DFT results

Calculations on MgKSb [P4/nmm, No. 129] (-1.5% biaxial strain parallel to (001)) with LDA (remark: without LO-TO splitting) yield a maximum zone-center phonon frequency (no LO-TO splitting) of 278 cm^-1.